DFT results

crystal	space group	functional	remark	result
NaSr2InBr6	No. 146	DFT (PBEsol)	-	electron effective mass 0.88 m_e
MgZr3Pt2AgAl2	No. 38	TM	doubtful: it includes the strain energy of another functional's geometry	formation energy -0.63 eV/atom